Simulation summary

compound  symmetry  case  lab value  functional  result
delafossite CuLaO2  R-3m  -  bulk modulus 154 GPa (delafossite, rhombohedral, powder, high-pressure XRD)  LDA  bulk modulus 119 GPa
Al  Fm-3m  -1% uniaxial strain along [001]  -  r2SCAN  resistivity times mean free path, ρλ (in the basal plane) 5.329 10⁻¹⁶ Ω m²; resistivity times mean free path, ρλ (along c) 5.508 10⁻¹⁶ Ω m²; energy relative to the unstrained cell 0.860 meV/atom; uniaxial stress, positive in tension -1.315 GPa